Within r2SCAN+U, CuTcO3 [Cc] is found to have a computed smallest valence-to-conduction band separation at the same k-point of 0.68 eV.